Calculated properties

crystal	space group	theory	remark	top zone-centre optical mode [cm^-1]
WZrMo2S8	P-6m2	HSE06+D3(BJ)	without LO-TO splitting	487